First-principles data

* vacancy-ordered double perovskite Rb2SeBr6 [Fm-3m], -1.2% uniaxial strain along [111]: SevenNet-l3i5 (machine-learned potential) mean atomic volume 35 Å³ per atom
* CsIF6 [R-3]: HSE a-axis lattice constant 8.160 Å, c 8.445 Å, ρ 3.824 g/cm3